First-principles data

Crystal & System & Theory & Remark & sum of the lowest formation energy and the long-range migration barrier, charge +1 [eV] \\
\hline
H interstitial in amorphous In-Ga-O (In:Ga = 1:5) & sample average, EF set to the CBM, μ = ½E(H2) & HISS & a learned potential made the glass; the activation energy is too high, to judge by measurements & 1.27 \\
H interstitial in amorphous Ga-Zn-O (Ga:Zn = 5:1) & realization no. 7 of the 174-atom cell, electron chemical potential at the CBM, atomic reference ½H2 & HISS & a learned potential made the glass; the activation energy is too high, to judge by measurements & 1.46 \\
H interstitial in amorphous Ga-Zn-O (Ga:Zn = 1:5) & realization no. 5 of the 150-atom cell, electron chemical potential at the CBM, atomic reference ½H2 & DD-PBE0 & a learned potential made the glass; the activation energy is too high, to judge by measurements & 1.00 \\
H interstitial in amorphous Ga-Zn-O (Ga:Zn = 1:1) & realization no. 1 of the 162-atom cell, electron chemical potential at the CBM, atomic reference ½H2 & r²SCAN & a learned potential made the glass; the activation energy is too high, to judge by measurements & 0.60 \\